compound & case & functional & remark & result \\
\hline
acidic In–As hydrolysis (cluster: In(OH)2(H2O)-AsH2, model for: InAs, etchant: aq. H3O⁺) & 6 additional explicit water molecules, 1 M etchant, hydrolysis & ωB97M-V/C-PCM//B3LYP-D4 & this method missed its lab check; includes the metal's uptake of water; the metal may hold too few waters & Gibbs energy of the reactant complex relative to the separated reactants (25 °C) -68.3 kJ/mol; Gibbs energy of the first transition state relative to the separated reactants (3 H transfers, 25 °C) 41.5 kJ/mol; Gibbs energy of the intermediate relative to the separated reactants (with the bond whole and no new group other than water on the metal, 25 °C) -21.2 kJ/mol; Gibbs energy of the product complex relative to the separated reactants (25 °C) -18.2 kJ/mol \\
aqueous reaction Si(CH3)(OH)2-OSiH3 + H2O (Si–O cleavage, low-k organosilicate cluster model) & 2 additional explicit water molecules, pure water, associative mechanism & PBE0-D3(BJ)/SMD//B3LYP-D4 & this method missed its lab check & Gibbs energy of the reactant complex relative to the separated reactants (25 °C) 11.0 kJ/mol; Gibbs energy of the first transition state relative to the separated reactants (Si-O forms and 2 H transfers, 25 °C) 102.3 kJ/mol; Gibbs energy of the first intermediate relative to the separated reactants (adduct, 25 °C) 103.2 kJ/mol; Gibbs energy of the second intermediate relative to the separated reactants (adduct, 25 °C) 60.1 kJ/mol; Gibbs energy of the third transition state relative to the separated reactants (Si-O breaks and 3 H transfers, 25 °C) 109.5 kJ/mol; Gibbs energy of the product complex relative to the separated reactants (25 °C) 22.1 kJ/mol \\